Simulation summary

r2SCAN+rVV10 gives aniline adsorbed on bare 4H-SiC(11-20) (intact molecule, surface coverage 0.93 nm^-2) a shortest bond from adsorbate N to surface Si of 1.98 Å, a shortest bond from adsorbate C to surface Si of 1.88 Å, a shortest bond from adsorbate C to surface C of 1.58 Å, a largest change in C-C bond length on adsorption of 0.206 Å, a largest change in C-N bond length on adsorption of 0.163 Å and a largest change in N-H bond length on adsorption of 0.031 Å.